Computed values

Q: What does r²SCAN+D3(BJ)-ATM give for ZrTaAu8 (Cmmm) (remark: doubtful: the cell and its end members may not have kept one structure)?
A: The mixing enthalpy with respect to I4/mmm TaAu$_{4}$ and I4/mmm ZrAu$_{4}$ is 62.56 meV/atom.